Computed values

When thermal ALD of TiSi2 on Si-terminated C49-TiSi2(021) (axes a < c < b) from Ti(N(CH3)2)3Cp, then SiH3CH3 (doses: 10 Pa for 2 s then 100 Pa for 10 s, with 5 s purges) is calculated with a mean-field microkinetic model on optB88-vdW//rev-vdW-DF2 (worse than guessing on published processes) (remark: this model missed its lab check; the model has no sink for the precursor's carbon, so any that stays limits growth; no growth of TiSi2, with solid Si3N4 favoured; that may be false, as this functional puts deposition too far uphill), the net Si growth per cycle (100 °C) is 0.00 atoms/nm² and the net Ti growth per cycle (100 °C) is 0.00 atoms/nm². When an O atom (bonded to 1 In and 2 Ga; to 2 In and 1 Ga without the defect; 2.40 Å from the defect) at interstitial H (charge -1; as H on metal; nearest metals Zn at 1.7 Å, Ga at 2.0 Å, In at 2.2 Å, In at 2.3 Å and Zn at 2.9 Å) in amorphous multicomponent oxide with In, Ga and Zn cations in a mole ratio of 2:3:1 is calculated with r2SCAN (remark: not checked against measurements; a learned potential made the glass; usually not the lowest form at this charge; without the cell's charged background, about 0.2 eV higher per unit of positive charge; with the core hole its sign may differ), the initial-state O 1s binding-energy shift (relative to its element's mean in the defect-free film) is -0.32 eV and the initial-state O 1s binding-energy shift (relative to the same atom without the defect) is 0.18 eV. We ran CCSD(T)//ωB97X-D3(BJ) on the gas-phase dissociative ionization e⁻ + YCl2(NEt2) → YCl(NEt2)⁺ (rearranged) + Cl + 2 e⁻ (remark: not checked against measurements) and found that its thermochemical threshold energy at 0 K is 10.91 eV. When Al(CH3)2Cl adsorbed on Al-terminated γ-TiAl(110) precovered with 3.7 CH3CH(CH3)O per nm² (1.37 nm² cell) is calculated with RPBE//rev-vdW-DF2 (remark: the same calculation in rev-vdW-DF2 missed its lab check on clean surfaces; an adsorbed state may be short-lived; the search may have missed a lower arrangement of the layer), the adsorption energy (negative if bound) is 0.42 eV.